Q: What does r2SCAN give for Rb₂SrCr₂O₈ in No. 166?
A: The gap slope with pressure is 0.1 meV/GPa, the calculated gap slope with log volume is 0.00 eV, the calculated least direct gap slope with log volume is -0.17 eV and the hydrostatic bulk modulus is 42.6 GPa.

Task: estimate the r2SCAN result for SrRh₂GeP in No. 107.
Answer: mean Bader charge (Sr) 1.43 e, mean Bader charge (Rh) -0.40 e, mean Bader charge (Ge) -0.17 e and mean Bader charge (P) -0.47 e

Q: What does r²SCAN+rVV10 give for La₄Bi₂SeS in No. 74?
A: The states at Fermi level with spin-orbit coupling is 0.37 per eV per atom.

Q: What does r²SCAN+U give for chromium arsenate in No. 65?
A: The volume is 9.5 Å³/atom.

Q: What does r2SCAN give for TiZn in No. 123?
A: The largest spin moment within a sphere is 0.76 μB.

Q: What does r2SCAN give for Sc₃Ir₄Ga in No. 47?
A: The calculated band gap with spin-orbit coupling is 0.00 eV.

Q: What does r²SCAN+rVV10 give for C₂₀H₄₀CoN₄O₁₂ in No. 2?
A: The magnetisation is 0.053 T.

Task: estimate the r²SCAN+rVV10 shifted to the HSE06 gap result for Fr₂KTlCl₆ in No. 225.
Answer: onset of direct absorption at 10 per μm 4.45 eV, direct absorption at 589 nm 0.00 per μm and efficiency of an ideal solar cell 0.5 μm thick by direct absorption 0.0 %